compound & case & functional & remark & result \\
\hline
monoclinic HfO2 (-111) surface after fluorination (18.3 × 10¹⁴ F atoms/cm²) & F atom (bonded to C, and to Hf of the surface) of intact adsorbed hexafluorobutadiene, surface coverage 0.76 nm⁻² & PBEsol ΔSCF on r2SCAN+rVV10 geometries & its lab check passed, but had no case like this; the surface is metastable, as it has a lower form & core-level F 1s binding energy (from the vacuum level of the adsorbate-free surface, calibrated to one measured line) 693.35 eV \\
amorphous indium-gallium oxide (2:1 In:Ga) & O atom (bonded to 3 Ga; 3.09 Å from the defect) at an O vacancy (charge 0; the missing O was bonded to 2 In and 2 Ga; nearest metals Ga at 1.6 Å, Ga at 1.7 Å, In at 2.6 Å, In at 2.8 Å and Ga at 3.4 Å) & HSE06 on r2SCAN geometries & such values missed their lab check; a learned potential made the glass; includes a lasting rearrangement of the glass & quadrupole coupling C_Q of ¹⁷O 6.79 MHz \\
vapor-phase oxidative addition (OA) step Pt(CH3)2(CO)2 + CH3OH → PtH(CH3O)(CH3)2(CO)2 & - & ωB97M-V//ωB97X-D3(BJ) & this method missed its lab check on transition metals' reaction enthalpies; the path may end in a higher isomer of the product & reaction enthalpy at 298 K 125.8 kJ/mol; Gibbs energy of reaction at 100 °C and 1 bar 190.2 kJ/mol; Gibbs energy of reaction at 200 °C and 1 bar 207.6 kJ/mol; Gibbs energy of reaction at 300 °C and 1 bar 224.9 kJ/mol; Gibbs energy of reaction at 400 °C and 1 bar 242.0 kJ/mol \\
gaseous BCpMe2 & name: (cyclopentadienyl)dimethylborane & ωB97M-V//ωB97X-D3(BJ) & not checked against measurements & vertical ionization energy 8.33 eV; adiabatic ionization energy 7.98 eV; adiabatic electron affinity 0.04 eV; anion vertical detachment energy 0.70 eV \\
amorphous oxide with a metal composition of In:Ga:Zn = 2:1:3 & O atom (bonded to 2 In, 1 Ga and 1 Zn; 2.90 Å from the defect) at an O vacancy (charge 0; the missing O was bonded to 2 In and 2 Zn; nearest metals In at 1.6 Å, Zn at 1.8 Å, In at 2.3 Å, Zn at 2.5 Å and Zn at 3.4 Å) & HSE06 on r2SCAN geometries & such values missed their lab check; a learned potential made the glass & quadrupole coupling C_Q of ¹⁷O 1.77 MHz \\
dissociative electron capture by gaseous MoO2Cl2(OH2) to give MoO2Cl(OH2) + Cl⁻ & - & CCSD(T)//ωB97X-D3(BJ) & not checked against measurements; some of this molecule's thresholds have a large triples correction & thermochemical threshold energy at 0 K 0.09 eV \\
rutile tin(IV) oxide & aluminum atom occupying a tin lattice site (Al_Sn), 1 × 10²⁰ cm⁻³ neutral defects, each with 1 unpaired spin & r2SCAN + T-matrix and Boltzmann transport & this method missed its lab check; leaves out scattering by the defect's spin or reorientation; sensitive to a small gap between the defect's levels & lattice thermal conductivity at 300 K (perpendicular to c) 28.4 W/(m K); lattice thermal conductivity at 300 K (along c) 39.8 W/(m K) \\
the aqueous cleavage of the Ge-H bond of Ge(GeH3)(SiH3)2-H (a cluster model of SiGe) by F⁻ & 3 further explicit waters, etchant at 1 mol/L, direct path with no adduct & ωB97M-V/SMD//B3LYP-D4 & this method missed its lab check; the change with temperature is unreliable; ωB97M-V's barriers for Ge and SiGe are far above those from measured etch rates & Gibbs energy barrier at 80 °C (largest rise from the reactants or any minimum reached first) 191.0 kJ/mol; log10 of the Eyring rate per bond in s⁻¹ (80 °C, 1 mol/L of etchant) -15.4 \\
O vacancy with added N near the interface of Al2O3 on GaAs(001) terminated by Ga & 0.1 Å into the amorphous Al2O3 from interface 1, the upper cation-terminated (001) face of GaAs against Al2O3 & DFT-r2SCAN & one site in one model; includes a wider rearrangement of the stack; not checked against measurements & binding energy (positive if bound) relative to a free N atom (charge 0 before and after) 5.32 eV \\
I-covered Si(111) at 10.4 I atoms/nm², starting from the clean (2×2) reconstruction with adatoms and rest atoms & reaction I(g) → I(surface), 1.53 nm² slab cell & HSE06//r2SCAN+rVV10 & r2SCAN+rVV10 missed its lab check on metals; a rebuilt layer, which a real surface needn't reach & mean reaction energy (from zero up to this coverage) -2.09 eV \\
substitutional Cl on the O site in amorphous Ga-Zn-O (Ga:Zn = 1:5) & first shell of the O site before the defect is introduced: Ga at 1.84 Å, Zn at 1.96, 2.06 and 2.15 Å & HISS & a learned potential made the glass; not checked against measurements; one site in one model & Fermi level, counted upwards from the conduction band minimum, at which the ion takes two electrons and parts into a neutral O vacancy and a distant ion (charge +1) -0.41 eV \\
aluminium nitride & calcium-calcium pair (Ca_Al–Ca_Al), charge +1, spin 3/2, about C1 symmetry, nucleus: Al with 4 N at 1.86 to 1.89 Å, 1.86 Å from the atom with the most spin & r2SCAN on HSE06 geometries & the ground state is unsure & quadrupole coupling eQVzz/h of ²⁷Al 3.72 MHz; net spin on the atom (in its Voronoi cell) -0.005 electrons \\